Crystal & Space group & Case & Method & Calculated band-gap energy [eV] & measured \\
\hline
WRu3 & Imm2 & -3% uniaxial strain along [001] & PBEsol & 0.0 & - \\
cubic barium silicide (BaSi$_2$) & P4$_3$32 & biaxially strained by -1.5% in the (001) plane & TPSS & 0.0 & unstrained BaSi2 (Pnma): band gap 1.3 eV \\
orthorhombic Ta$_5$Rh & Cmmm & [100] axis strained uniaxially by +3% & WC & 0.0 & - \\
trigonal V$_3$Se$_2$Te$_4$ & P3m1 & - & LDA & 0.0 & - \\
MoPt2-type VNi$_2$ & - & - & vdW-DF3-opt1 & 0.0 & - \\
tetragonal BeHg$_4$Se$_5$ & I$\bar{4}$ & biaxially strained by +1.6% in the (100) plane & HSE06 & 0.5 & - \\
NiAs-type niobium(II) sulfide & P6$_3$/mmc & [1$\bar{1}$00] axis strained uniaxially by +1.5% & WC & 0.0 & - \\
Sc4SSeTe4 & Cm & - & evGW0@PBEsol & 1.7 & - \\